crystal  symmetry  system  expt.  theory  remark  result
VCr2C2  No. 63  (010) face, terminated by a half-occupied layer of C over a half-occupied layer of C and 2 Cr  -  r2SCAN  -  average surface stress (f_xx + f_yy)/2 (positive in tension) -1.0 N/m
MgZnSeS  No. 156  Mg-site Li (LiMg)  -  r²SCAN with HSE06 band edges  further charges may be stable  unpaired electron number in the q = 0 state 1; unpaired electron number in the q = -1 state 0.00
yttrium aluminium monoclinic (Y4Al2O9)  -  Al vacancy (VAl), 4e site (0.09, 0.68, 0.38)  -  r²SCAN with HSE06 band edges  -  (-1/0) defect level above the top of the valence band 2.25 eV; (-1/0) defect level below the bottom of the conduction band 3.88 eV; (-2/-1) defect level above the top of the valence band 2.52 eV; (-2/-1) defect level below the bottom of the conduction band 3.61 eV; (-3/-2) defect level above the top of the valence band 2.76 eV; (-3/-2) defect level below the bottom of the conduction band 3.37 eV
MnIrCl6  No. 5  -  -  r²SCAN+U+rVV10  -  closest Ir–Cl contact distance 2.32 Å; closest Mn–Cl contact distance 2.48 Å
BaYCuSe3  No. 63  Ba vacancy (VBa)  -  r²SCAN+rVV10 with HSE06 band edges  further charges may be stable  unpaired electron number in the q = -1 state 1; unpaired electron number in the q = -2 state 0.00
fcc Ni  -  (111) face, terminated by Ni over Ni  Ni (Fm-3m): mean surface energy = 1.81 J/m² (solid-vapor, at the melting point)  r2SCAN  -  γ_surf 2.13 J m⁻²
Mg2SiO4  No. 164  (0001) face, terminated by a half-occupied layer of Mg over O  -  r2SCAN  -  calculated surface electronic gap 2.68 eV
CeFe2Al10  Cmcm  (111) surface, ending in half a plane of Fe over Al  -  r2SCAN  -  γ_surf 1.58 J m⁻²
Cs2Mo3As3  No. 187  (21-30) face, terminated by As over As (out of MoAs), Cs (out of CsMo), Mo, CsMo (out of CsMoAs), Cs, CsAs (out of CsAs2) and Mo  -  r²SCAN+rVV10  -  WF 2.67 eV
Hf3ZrO8  No. 1  neutral Hf vacancy (VHf), lattice site 1a (0.53 0.5 0.94), μ_Hf at the Hf-rich limit  -  r2SCAN  -  ΔE_f 15.96 eV
MgAl2O4 spinel  Fd-3m  Mg vacancy  -  HSE06  -  (-2/-1) defect level above the top of the valence band 1.91 eV; (-2/-1) defect level below the bottom of the conduction band 5.27 eV
SrZrO3  No. 62  Sr vacancy (VSr)  -  HSE06  further charges may be stable  (-2/+2) defect level above the top of the valence band 0.87 eV; (-2/+2) defect level below the bottom of the conduction band 4.44 eV
Al2Mo3O12  No. 60  O-site N (NO), Wyckoff 8d, x = 0.02, y = 0.18, z = 0.42  -  r²SCAN with HSE06 band edges  -  unpaired electron number in the q = +3 state 0.00; unpaired electron number in the q = +2 state 1; unpaired electron number in the q = +1 state 0.00; unpaired electron number in the q = 0 state 1; unpaired electron number in the q = -1 state 0.00
Sr3Sc2O6  No. 139  (101) face, terminated by ScO over O, from the bulk band edges  -  HSE06  -  EA 1.05 eV
MgSO4·H2O  C2/c  O vacancy, site 4e at 0 0.88 0.25, in the growth that favours it most  -  r²SCAN with HSE06 band edges  further charges may be stable  defect formation energy ΔH_D,q (q = +2, E_F = E_V) -2.52 eV; defect formation energy ΔH_D,q (q = 0, E_F = E_V) 2.13 eV
Cu2GaAlSe2S2  No. 5  Ga-site Si (SiGa)  -  r²SCAN with HSE06 band edges  further charges may be stable  300 K emission peak width (FWHM) for capture of a VBM hole by the -1 charge state 0.46 eV